A15 Nb3Ga by r2SCAN, from the Fermi surface → direction-averaged plasma frequency 4.58 eV
tetragonal YNb2Al4 (space group I4/mmm) by r2SCAN, from the Fermi surface → direction-averaged plasma frequency 3.69 eV
kappa-phase Zr9Mo4Co by r2SCAN, from the Fermi surface → direction-averaged plasma frequency 1.96 eV
tetragonal BaLaPb6 (space group P4/mmm) by r2SCAN, from the Fermi surface → direction-averaged plasma frequency 5.59 eV
ζ-Ti4N3 by r2SCAN, from the Fermi surface → direction-averaged plasma frequency 3.53 eV
tetragonal Cu3GeSe4 (space group I-42m) by r2SCAN+rVV10, from the Fermi surface → direction-averaged plasma frequency 3.06 eV
Ba2Rh2Sn (space group Immm) by r2SCAN+rVV10, from the Fermi surface → direction-averaged plasma frequency 3.42 eV
tetragonal In4PbBi3 (space group I4/mcm) by r2SCAN, from the Fermi surface → direction-averaged plasma frequency 3.83 eV
rhombohedral Ta2Al4C5 (space group R-3m) by r2SCAN, from the Fermi surface → direction-averaged plasma frequency 2.93 eV
rhombohedral Sc3MgCu4 (space group R-3m) by r2SCAN, from the Fermi surface → direction-averaged plasma frequency 4.36 eV
Ti3C2 MXene (space group P63/mmc) by r2SCAN, from the Fermi surface → direction-averaged plasma frequency 2.83 eV
trigonal Sn4SbTe7 (space group P-3m1) by r2SCAN+rVV10, from the Fermi surface → direction-averaged plasma frequency 2.53 eV
rhombohedral La4ZrN4 (space group R-3m) by r2SCAN, from the Fermi surface → direction-averaged plasma frequency 3.47 eV
cubic SrCaTiNbO6 (space group F-43m) by r2SCAN, from the Fermi surface → direction-averaged plasma frequency 3.62 eV
orthorhombic YNiGa4 (space group Cmcm) by r2SCAN, from the Fermi surface → direction-averaged plasma frequency 4.78 eV
Nb4SiC3 (space group P63/mmc) by r2SCAN, from the Fermi surface → direction-averaged plasma frequency 4.25 eV